compound, symmetry, case, method, energy of substitution [eV]
Al3Ni5, Cmmm, "manganese atom occupying a nickel lattice site (Mn_Ni) (next to 4 Al and 8 Ni), 1 of 20 replaced", DFT-PBEsol, 0.76